We ran r²SCAN on ordered GeSiI0.5Br0.5 (P2/m, no. 10) and found that its smallest energy separation to the next band among states near the valence band maximum is 0.00 eV, its lowest hole effective mass in any crystal direction is 0.21 m_e, its maximum eigenvalue of the hole effective-mass tensor is 2.83 m_e, its depth of the highest opposite-spin valence state below the valence band maximum is 0.00 eV, its energy separation to the next band at the valence band maximum is 0.07 eV and its r²SCAN mean in-plane hole mass is 0.32 m_e.